First-principles data

Calculations on a single Cl₂ molecule on a suspended graphene membrane with a nanopore left by one missing six-membered ring and 6 oxygen atoms replacing the rim carbons (transition-state structure for through-plane transport) with r2SCAN+rVV10 yield a centre-of-mass distance to the sheet's mid-plane of 1.02 angstrom, a lateral center-of-mass offset from the defect center of 0.19 angstrom, an acute angle between the molecule's axis and the sheet's normal of 11 degrees, a q_Bader(molecule) of 0.01 e, a nearest Cl–O distance (Cl in the molecule, O in the sheet) of 2.85 angstrom and a Cl-Cl bond length in the molecule of 1.969 Å.